DFT results

vitreous Y2Si2O7, one H2O molecule, at the bottleneck of one simulation cell, centered 1.81 Å from the nearest atom of the unperturbed glass, shortest guest–host contact H···O 1.35 Å
functional: r2SCAN+rVV10
remark: not checked against measurements; a learned potential made the glass; bonds of the glass change; for the intact gas, which may also react with the glass; the gas reacts beyond the saddle; a lower path may be missing
ETS − E_gas for permeation (TS: highest point of the easiest path through the glass, gas: free-gas reference state): 1.76 eV
diffusion barrier (highest point on the lowest-barrier path through the glass, relative to the lowest-energy site): 2.71 eV
change in the permeation barrier due to zero-point motion: 0.06 eV

water-induced In–O bond scission in aqueous InF2(H2O)-OIn(OH)2(H2O) (a molecular model of In2O3), extra explicit H2O: 3, medium: pure water, reaction: hydrolysis
functional: LC-ωPBE-D3(BJ)/SMD//B3LYP-D4
remark: this method missed its lab check; the metal has fewer neighbors than in many solids, so may react far more easily than its film; the metal may hold too few waters; ωB97M-V's barriers on metals are below measured ones; forms with a further bridge, which can be much lower, were left out
free energy of activation ΔG_act (25 °C, max. rise from reactants or any prior minimum): 41.8 kJ/mol
log10 of the pseudo-first-order Eyring rate constant per bond in s⁻¹ at 25 °C in pure water: 5.5

non-crystalline In-Ga oxide of metal composition In:Ga = 1:5, O atom (bonded to 1 In and 1 Ga at 1.79 to 2.06 Å), non-defective cell, melt-quench realization 4
functional: LAK on r2SCAN geometries
remark: such values missed their lab check; a learned potential made the glass
C_Q (e²qQ/h) of ¹⁷O: 5.16 MHz

orthorhombic Hf0.5Zr0.5O2(100) on amorphous SiO2, Si atom (bonded to 4 O at 1.60 to 1.63 Å; 2.9 Å from the defect's centre; 4.3 Å into the amorphous SiO2 from the interface) at an O vacancy (charge +2; 1.9 Å into the amorphous SiO2 from the interface) in a stack
functional: HSE06 ΔSCF
remark: atoms' shifts narrowly missed their lab check; one small model of the interface; the alloy is an ordered stand-in; includes a wider rearrangement of the stack; atoms move off their sites; the defect has rebonded away from its first site; the frozen core made Si's shifts 12% too large in test molecules
Si 2p BE shift (reference: mean peak position inside the amorphous SiO2, defect absent): 0.42 eV

reactant complex (RC) of the protolysis Rh(OH)Cl2(g) + H2O(g) → Rh(OH)2Cl(g) + HCl(g), S = 0
functional: ωB97M-V//ωB97X-D3(BJ)
remark: not checked against measurements; a ground state's spin is unsure
ΔH_298 with respect to the isolated reactants: -96.0 kJ/mol

bare Ge(100), with buckled dimers (p(2×2)), Cl atom (in Cl3Ti; bonded to Ti; Cl-Ti 2.19 Å) of the adsorbed product of the step TiCl4 → TiCl3* + Cl*, coverage 0.78 per nm²
functional: HSE06 ΔSCF on r2SCAN+rVV10 geometries
remark: not checked against measurements; the product may have lower forms; less sure, as electrons probably drifted into a level that the hole pulls down
Cl 2p3/2 core-level shift (CLS) from the line of Cl bound to Ti in gas-phase TiCl4: -2.14 eV

Al(CH3)3* → Al(CH3)2* + CH3* step on acac-precovered Rh(211) (1.7 acac nm⁻²), 1.78 nm² cell, acac: acetylacetonate
functional: r2SCAN+rVV10//rev-vdW-DF2
remark: the same calculation in rev-vdW-DF2 missed its lab check on clean surfaces' barriers; an adsorbed state may be short-lived; it may split as it lands; only an estimate, as no saddle converged; the slab's lower magnetic state isn't used
forward barrier Ea,fwd, referenced to the adsorbed reactant: 0.33 eV

clean InP(110), reaction GaCl3(g) → GaCl2* + Cl* (dissociative adsorption; GaCl2 goes to the P atom and Cl to the In atom) at two top atoms that face each other across a trough (bare In and bare P), 1.47 nm² cell
functional: ωB97M-V//r2SCAN+rVV10
remark: not checked against measurements
ΔE_ads before reaction (negative if bound): -2.54 eV
reaction energy at the most stable site found, from separated reactants to product: -0.72 eV

Si-H scission by HF (aq., Si(SiH3)3-H cluster for Si), plus 6 explicit H2O, etchant conc. 1 M, proceeding associatively
functional: ωB97M-V/SMD//B3LYP-D4
remark: this method missed its lab check; the change with temperature is unreliable
free energy of activation ΔG_act (80 °C, max. rise from reactants or any prior minimum): 104.7 kJ/mol
log10 of the pseudo-first-order Eyring rate constant per bond in s⁻¹ at 80 °C and 1 mol/L etchant: -2.6

wurtzite gallium nitride [P63mc], rhenium substituting for gallium, charge +3, spin 1/2, about Cs symmetry, nucleus: Re with 4 N at 1.86 to 1.88 Å, part of the defect and with the most spin
functional: r2SCAN on HSE06 geometries
N↑ − N↓ in the atom's Voronoi cell: 0.628 electrons

reaction of [Co(H2O)6]²⁺ with C7H4O3²⁻ in water to give [Co(C7H4O3)(H2O)4] and 2 H2O, ligand, in any protonation state: salicylate
functional: ωB97M-V/SMD//B3LYP-D4 with no outer waters
remark: this method missed its lab check; the method's mean absolute error on like measurements is 9.3 log units
log K for binding at 25 °C: 19.0
standard reaction free energy ΔG° at 25 °C: -108.2 kJ/mol

isolated H adatom on an unsupported WSi2N4 monolayer
functional: rev-vdW-DF2
remark: such values missed their lab check
(-1/+1) defect level above the top of the valence band: 0.72 eV
(-1/+1) defect level below the bottom of the conduction band: 1.36 eV
defect level ε(+1/-1) with respect to the vacuum level: -4.62 eV